Calculated properties

## Li2CuO2 (C2/m)
r2SCAN+U results
mean Bader atomic volume of lithium: 2.9 Å3
mean Bader atomic volume of copper: 10.8 Å3
mean Bader atomic volume of oxygen: 14.5 Å3

## tetragonal HfTi2Sn (P4/mmm)
r²SCAN results
mean Bader atomic volume of hafnium: 19.8 Å3
mean Bader atomic volume of titanium: 14.4 Å3
mean Bader atomic volume of tin: 28.3 Å3

## orthorhombic CaZn2GaGe (Imm2)
r²SCAN results
mean Bader atomic volume of calcium: 14.3 Å3
mean Bader atomic volume of zinc: 17.8 Å3
mean Bader atomic volume of gallium: 19.0 Å3
mean Bader atomic volume of germanium: 25.1 Å3

## orthorhombic ZrCo5Zn7 (Imm2)
r²SCAN results
mean Bader atomic volume of zirconium: 14.7 Å3
mean Bader atomic volume of cobalt: 12.7 Å3
mean Bader atomic volume of zinc: 13.6 Å3

## EuB4O7 (Pmn21)
r²SCAN results
mean Bader atomic volume of europium: 17.0 Å3
mean Bader atomic volume of boron: 1.2 Å3
mean Bader atomic volume of oxygen: 11.3 Å3

## trigonal ScMgPd2Ga2 (P-3m1)
r²SCAN results
mean Bader atomic volume of scandium: 11.3 Å3
mean Bader atomic volume of magnesium: 5.8 Å3
mean Bader atomic volume of palladium: 23.8 Å3
mean Bader atomic volume of gallium: 17.9 Å3

## orthorhombic CrFe5Ir6 (Immm)
r²SCAN results
mean Bader atomic volume of chromium: 9.1 Å3
mean Bader atomic volume of iron: 9.4 Å3
mean Bader atomic volume of iridium: 17.4 Å3

## cubic MnIr3 (Pm-3m)
r²SCAN results
mean Bader atomic volume of manganese: 8.9 Å3
mean Bader atomic volume of iridium: 15.6 Å3

## Y5Rh4Sn (P4/mmm)
r²SCAN results
mean Bader atomic volume of yttrium: 15.2 Å3
mean Bader atomic volume of rhodium: 25.8 Å3
mean Bader atomic volume of tin: 34.3 Å3

## tetragonal TbNi2Sb2 (P4/nmm)
r²SCAN results
mean Bader atomic volume of terbium: 18.1 Å3
mean Bader atomic volume of nickel: 15.1 Å3
mean Bader atomic volume of antimony: 23.7 Å3

## tetragonal ZrPt7Si2 (I4/mmm)
r²SCAN results
mean Bader atomic volume of zirconium: 11.5 Å3
mean Bader atomic volume of platinum: 18.7 Å3
mean Bader atomic volume of silicon: 7.6 Å3

## monoclinic Ba2CaSnSe4 (P2/m)
r2SCAN+rVV10 results
mean Bader atomic volume of barium: 27.5 Å3
mean Bader atomic volume of calcium: 14.7 Å3
mean Bader atomic volume of tin: 25.1 Å3
mean Bader atomic volume of selenium: 38.6 Å3

## orthorhombic YMgSi (Pnma)
r²SCAN results
mean Bader atomic volume of yttrium: 17.7 Å3
mean Bader atomic volume of magnesium: 7.2 Å3
mean Bader atomic volume of silicon: 39.8 Å3

## orthorhombic La3BiTe2 (Cmmm)
r2SCAN+rVV10 results
mean Bader atomic volume of lanthanum: 25.0 Å3
mean Bader atomic volume of bismuth: 46.0 Å3
mean Bader atomic volume of tellurium: 43.4 Å3

## tetragonal Zr3Mo4 (I4/mmm)
r²SCAN results
mean Bader atomic volume of zirconium: 17.2 Å3
mean Bader atomic volume of molybdenum: 19.3 Å3

## orthorhombic NaBaNdSi3O9 (P212121)
r²SCAN results
mean Bader atomic volume of sodium: 8.8 Å3
mean Bader atomic volume of barium: 24.3 Å3
mean Bader atomic volume of neodymium: 16.7 Å3
mean Bader atomic volume of silicon: 2.8 Å3
mean Bader atomic volume of oxygen: 16.4 Å3